| Formula | System | Theory | Remark | Infrared intensity (per cell, field normal to the surface) [km/mol] |
|---|---|---|---|---|
| α-cristobalite SiO2(101) surface with 4.9 single silanol groups per nm² | band of the antisymmetric C-H stretch of CH3 bonded to N (the higher in wavenumber of 2 such; 5 modes per cell) at the reacting site after the step O-H* + HfCp(NMe2)3 → O-Hf(NMe2)3* + CpH, 1.6 nm² per periodic cell | PBEsol | not checked against measurements; the product may have lower forms | 13 |
| Ru(0001), with a quarter layer of O in hcp hollows (2×2) | band of the rock of CH3 bonded to Al (mixed with the rock of CH3 bonded to Al and Ru; the lower in wavenumber of 2 such; one mode per cell) at the reacting site after the step AlMe3 → AlMe2* + Me*, 1.0 nm² per periodic cell | rev-vdW-DF2 | not checked against measurements; the product may have lower forms | 0.0 |
| amorphous Si3N4 with 4.3 NH2/nm² and 4.3 NH/nm² | band of the Si-N stretch of NH bonded to two Si (mixed with the Si-N stretch of NH2 bonded to Si; one mode per cell) at the reacting site after the step N-H* + Hf(NMe2)4 → N-Hf(NMe2)3* + HNMe2, 1.2 nm² per periodic cell | r2SCAN+rVV10 | not checked against measurements; one small patch, and a learned potential made the glass; the product may have lower forms | 3.0 |
| hydroxylated (-111)-oriented monoclinic HfO2 surface with 2.3 × 10¹⁴ terminal and 2.3 × 10¹⁴ bridging OH per cm² | band of the Hf-O stretch of OH bonded to Hf (one mode per cell) at the reacting site before the step O-H* + TaCl5 → O-TaCl4* + HCl, 1.3 nm² per periodic cell | PBEsol | not checked against measurements; less sure, as it couples to atoms that were held | 23 |